Computed values

Q: What does r²SCAN+rVV10 give for AgAuS (space group Pbcm)?
A: The theoretical density is 8.57 g/cm^3 and the cohesive energy (E_coh) is 3.43 eV/atom.
Measurements on AgAuS (petrovskaite) find a density of 9.44 g/cm³ (X-ray density).

Task: estimate the PBE result for LiMgPdSn-type FeCoRuSi.
Answer: theoretical density 8.39 g/cm^3, decomposition energy ΔEd (compound minus competing phases) 21 meV per atom, cohesive energy (E_coh) 5.64 eV/atom and N(EF) 0.45 per eV per atom

Q: What does r²SCAN give for ordered Pd3Cd0.5Zn0.5 (space group P4/mmm, tetragonal)?
A: The theoretical density is 11.14 g/cm^3, the decomposition energy ΔEd (compound minus competing phases) is 14 meV per atom, the cohesive energy (E_coh) is 3.71 eV/atom and the N(EF) is 0.62 per eV per atom.

Task: estimate the r²SCAN+U result for MnH2P2O7 (space group C2/c, monoclinic).
Answer: theoretical density 2.96 g/cm^3 and decomposition energy ΔEd (compound minus competing phases) -16 meV per atom

Task: estimate the r²SCAN+rVV10 result for Na2ScAgBi2 (space group P-4m2).
Answer: theoretical density 5.93 g/cm^3, decomposition energy ΔEd (compound minus competing phases) 75 meV per atom and cohesive energy (E_coh) 2.89 eV/atom

Task: estimate the PBE result for GdBO3 (space group Pbcm, orthorhombic).
Answer: theoretical density 7.14 g/cm^3, decomposition energy ΔEd (compound minus competing phases) 203 meV per atom and cohesive energy (E_coh) 6.72 eV/atom

Q: What does r²SCAN give for VRe2Ga (space group P4/mmm) (no spin)?
A: The theoretical density is 14.61 g/cm^3, the cohesive energy (E_coh) is 5.74 eV/atom and the N(EF) is 0.67 per eV per atom.

Q: What does r²SCAN+rVV10 give for NaCaSbTe3 (space group Cm)?
A: The theoretical density is 4.93 g/cm^3, the decomposition energy ΔEd (compound minus competing phases) is 26 meV per atom and the cohesive energy (E_coh) is 3.25 eV/atom.